CaFeBi₂O₆ (R3, #146) | r2SCAN | formation enthalpy -1.67 eV per atom